DFT (r2SCAN) predicts that orthorhombic MoVZrGe₂ (Pmc2₁) has a polycrystalline shear wave velocity of 3.409 km/s and a Debye temperature derived from elastic moduli of 446.5 K.
SevenNet-l3i5 (machine-learned potential) predicts that monoclinic Al₂Si₂SO₅ (Cm) has a polycrystalline shear wave velocity of 4.525 km/s and a Debye temperature derived from elastic moduli of 650.0 K.
DFT (PBEsol) predicts that V3Mn2Fe (P4/mmm) has a polycrystalline shear wave velocity of 3.799 km/s and a Debye temperature derived from elastic moduli of 562.3 K.
PET-MAD-S 1.6 (machine-learned potential) predicts that orthorhombic Ga₃AlAu₂Ti₂ (Fmmm) has a polycrystalline shear wave velocity of 2.250 km/s and a Debye temperature derived from elastic moduli of 298.6 K.
DFT (PBEsol) gives GdAgSi (P-62m) a polycrystalline shear wave velocity of 2.593 km/s and a Debye temperature derived from elastic moduli of 317.9 K.
PET-OMAD-S (machine-learned potential) predicts that Ti2V4MoWSi4 (Cm) has a polycrystalline shear wave velocity of 2.666 km/s and a Debye temperature derived from elastic moduli of 373.6 K.
PET-MAD-S 1.6 (machine-learned potential) gives tetragonal ordered PdSe₀.₅S₀.₅ (P4₂) a polycrystalline shear wave velocity of 1.947 km/s and a Debye temperature derived from elastic moduli of 247.2 K.
EAM (force field) gives Cu7PtAu (Imm2) a polycrystalline shear wave velocity of 1.596 km/s and a Debye temperature derived from elastic moduli of 230.6 K.
DFT (r2SCAN) gives Zr6RuTeSe (P-6) a polycrystalline shear wave velocity of 2.794 km/s and a Debye temperature derived from elastic moduli of 337.5 K.
PET-OMat-S (machine-learned potential) gives orthorhombic Ni₉Mn₃Pd₂Fe (Imm2) a polycrystalline shear wave velocity of 2.770 km/s and a Debye temperature derived from elastic moduli of 403.0 K.
DFT (PBEsol) gives orthorhombic TaSbO₅ (Pmc2₁) a polycrystalline shear wave velocity of 3.224 km/s and a Debye temperature derived from elastic moduli of 448.8 K.
DFT (PBEsol) predicts that rhombohedral AuPtNi₃Sc (R3m) has a polycrystalline shear wave velocity of 2.625 km/s and a Debye temperature derived from elastic moduli of 365.0 K.